First-principles data

| crystal | space group | case | theory | remark | result | measured |
|---|---|---|---|---|---|---|
| GaAlO3 | R-3 | (0001) surface, 17.9 Å film | HSE06@PBE | - | EA 2.57 eV | - |
| HfTa3WC5 | Cm | neutral vacancy on the C sublattice (VC) (site 4 of 5), supercell of 30 atoms | LAK | - | density of states N(E) averaged over approximately E_F ± 0.4 eV 0.290 states/eV per atom | - |
| ordered Sn0.5Si2.5C | P-42m | - | PET-OMat-S (machine-learned potential) | - | mean atomic volume 16.0 A^3/atom | - |
| B2NP | R3m | - | BLYP | - | calculated largest gap near E_F 0.560 eV; calculated gap between the highest occupied and lowest unoccupied levels 0.560 eV | - |
| Sn2AsPCl2 | Pm | - | HSE06+D3(BJ)-ATM | - | calculated bandgap 2.28 eV | - |
| (110) YScN2 surface | P4/mmm | 11.8 Å slab | r2SCAN+rVV10 | doubtful: it includes the strain energy of another functional's geometry | surface energy per unit area 1.29 J/m² | - |
| (10-10) CoZn surface | P63/mmc | 9.0 Å slab | GGA-PBE | - | surface energy per unit area 1.10 J/m² | - |
| (11-20) Al3PAs2 surface | P3m1 | 9.9 Å slab | r2SCAN+D3(BJ) | - | ionization potential 5.71 eV | - |
| Cd2ZnTe3 | Imm2 | (010) surface, 13.5 Å film | HSE06@PBE | - | ionization potential 5.57 eV | - |
| wurtzite MgO | P63mc | (11-20) surface, 5.0 Å film | r²SCAN | - | surface energy per unit area 1.57 J/m² | MgO (phase not stated): surface energy 1.2 J/m² (single crystal, effective cleavage initiation energy, approximate mean, precracked and tested at 77 K, double-cantilever beam cleavage) |
| AlMo | P2/m | - | EAM (force field) | - | mean atomic volume 16.8 A^3/atom | - |
| wurtzite silicon carbide | - | In at the Si position (InSi), 1 of 18 replaced | WC | doubtful | net spin magnetisation per cell 0.291 μB; highest spin moment of any atom 0.016 μB | - |
| Pb6SeTe5 | P-3m1 | Sb substituting for Pb (site 3 of 3), 1 in 18 | PET-OMat-S (machine-learned potential) | - | substitution energy 1.02 eV | - |
| PbSn | Pmma | - | GGA-PBEsol | - | density of states N(E) averaged over approximately E_F ± 0.2 eV 0.181 states/eV per atom | - |
| (11-20) MgSnSSe surface | R3m | 7.8 Å slab | HSEsol | - | calculated bandgap 1.90 eV | - |
| (100) Ti2NiSn surface | Ama2 | 4.6 Å slab | r²SCAN | - | density of states at the Fermi level 1.395 states/eV per atom | - |
| 6R-lead(II) iodide | - | - | LDA | - | formation energy -0.97 eV per atom | PbI2 (P-3m1): formation enthalpy -175.48 kJ/mol (298 K) |
| Ge2Si | P3m1 | neutral Ge on the Si site (GeSi) (site 1 of 2), 24-atom supercell, Ge-rich conditions | r²SCAN | doubtful: it includes the strain energy of another functional's geometry | defect formation energy 0.01 eV | - |
| ordered In0.5Al0.5Sb | P-4m2 | - | PET-OMat-S (machine-learned potential) | - | Hill-averaged shear modulus G_H 22.35 GPa; aggregate Young's modulus Y (VRH) 57.14 GPa; C11 77.47 GPa; C12 19.13 GPa; C13 33.09 GPa; C33 61.20 GPa | - |
| ScSbSeTe2 | R3m | free-standing 2D crystal, 1 ML | GGA-PBE | doubtful | ionization potential 4.39 eV | - |
| Hf2VSe6 | C2/m | - | PET-OMat-S (machine-learned potential) | doubtful: it includes the strain energy of another functional's geometry | formation energy -1.06 eV per atom | - |
| ordered Sn0.5Ge0.5BiSbTe4 | C2/m | - | PET-MAD-S 1.6 (machine-learned potential) | - | Hill-averaged shear modulus G_H 14.16 GPa; aggregate Young's modulus Y (VRH) 38.28 GPa; highest Γ-point phonon frequency of the simulation cell 146.7 cm⁻¹; Poisson's ratio (Voigt–Reuss–Hill average) 0.351; polycrystalline longitudinal sound velocity 2.968 km s⁻¹; speed of sound (shear waves, polycrystal) 1.420 km s⁻¹ | - |
| Sn3PbS2Se2 | - | free-standing 2D crystal | PET-MAD-S 1.6 (machine-learned potential) | - | mixing energy relative to isostructural Sn2SSe and Pb2SSe sheets 4.026 meV/atom | - |
| (100) MoPt surface | Pmma | 4.5 Å slab | GGA-PBEsol | - | work function Φ 4.86 eV | - |
| Mg8S3O5 | C2 | - | LDA | - | mean atomic volume 15.5 A^3/atom | - |
| CSi7 | P-4m2 | neutral Si on the C site (SiC), supercell of 32 atoms | SCAN | - | density of states N(E) averaged over approximately E_F ± 0.4 eV 0.043 states/eV per atom | - |
| HfSSe | P21/m | sheet, 2 layers | rev-vdW-DF2 | - | m_h* (harmonic average over directions) 0.215 m₀ | - |
| Mo2SiGe3 | Pmc21 | neutral Si vacancy, 24-atom cell, from the pure elements | optB86b-vdW | doubtful: it includes the strain energy of another functional's geometry | defect formation energy 2.72 eV | - |
| PtPdSe2S2 | Pc | free-standing 2D crystal, 1 ML | rev-vdW-DF2 | - | ionization potential 5.44 eV | - |
| diamond cubic Si | Fd-3m | (111) surface, 12.6 Å film, hydrogen-capped | GGA-PBEsol | - | ionization potential 4.73 eV | - |
| (0001) ilmenite cadmium metastannate surface | R-3 | 4.9 Å slab | LDA | - | surface energy per unit area 0.73 J/m² | - |
| (11-20) BaTiNi2Sb2 surface | R3m | 4.3 Å slab | GGA-PBEsol | - | average nearest-neighbor distance ⟨d_NN⟩ 2.437 Å; height difference between the highest and lowest nuclei in the film 2.933 Å; closest atom–atom distance 2.203 Å | - |